[ωB97M-V//ωB97X-D3(BJ)] the gas-phase dissociative electron attachment e⁻ + Rh(SiH3) → Rh⁻ + SiH3 (remark: not checked against measurements; an atom's spin-orbit lowering may be too small): thermodynamic threshold energy at 0 K = 1.91 eV
[LDA on r2SCAN+rVV10 geometries] WZ Ga0.67Sc0.33N(0001) between N-terminated WN(0001) plates with no voltage across them, 8 cation planes thick, ordered alloy with zigzag chains of the rarer cation, NiAs-type WN strained to fit the film, abrupt single-domain model (remark: the same calculation in HSE06 missed its lab check; an electrode reconstructed): electron Schottky barrier height with polarization pointing away from the interface = 2.60 eV, electron injection barrier at the electrode to which the polarization points = 2.16 eV, hole injection barrier at the electrode from which the polarization points away = 0.45 eV, hole barrier Φh at the interface with positive bound polarization charge = 0.89 eV
[HSE06 ΔSCF on r2SCAN+rVV10 geometries] hydroxylated α-Al2O3(0001) (15.3 bridging OH/nm²), Al atom (in C2H6AlO; bonded to O and C, and to 2 O of the surface) of the adsorbed product of the step O-AlEt2* + H2O → O-AlEt(OH)* + C2H6 (earlier: AlEt3 monomer binds at O-H and loses Et as C2H6), coverage 0.73 per nm² (remark: its lab check passed, but had no case like this; its calibration, in a metal, may not carry over; the product may have lower forms): BE(Al 2p3/2) relative to E_vac of the surface prior to adsorption (single-line experimental calibration) = 77.46 eV
[HSE06 ΔSCF on r2SCAN+rVV10 geometries] Si(100)-(2×1):Cl with Cl–Si–Si–Cl dimers, surface Si atom (bonded to 3 Si, and to Cl of the adsorbate; 3.1 Å below the adsorbate-free surface's top heavy atom) beside reacted ClF3 (split into Cl (on Si) and 3 × F (on Si)), coverage 0.85 per nm² (remark: other products may be lower): BE(Si 2p3/2) relative to E_vac of the surface prior to adsorption (single-line experimental calibration) = 105.89 eV, Si 2p3/2 BE shift from the substrate signal = 0.82 eV
[PBEsol] diffusion of the Rh self-interstitial along the Σ5 (310)[001] symmetric tilt grain boundary in CsCl-type RhAl (remark: not checked against measurements): migration barrier along [001] = 1.96 eV
[PBEsol] epsilon-Cu3Sn (Pmmn), with the a axis shorter than b (remark: not checked against measurements): EPC constant λ = 0.266, transport electron-phonon coupling constant λtr along a = 0.267, transport electron-phonon coupling constant λtr along b = 0.288, c-axis transport electron–phonon coupling constant = 0.302, Allen-Dynes logarithmic average phonon frequency = 12.5 meV
[ωB97X-D3(BJ)] gas-phase protolysis Ru(C2H5)Cp(CO)2 + HCOOH → Ru(HCOO)Cp(CO)2 + C2H6: ΔSr(T = 298 K, P = 1 bar) = -20.4 J/(mol K), ZPE contribution to the enthalpy of reaction = -2.6 kJ mol⁻¹
[r2SCAN] amorphous In-Zn mixed oxide with a molar In-to-Zn ratio of 1:3, Zn atom (bonded to 5 O at 1.96 to 2.32 Å), defect-free, quenched sample 4 (remark: such values missed their lab check; a learned potential made the glass): ⁶⁷Zn NQCC (C_Q) = -23.0 MHz, EFG tensor asymmetry = 0.63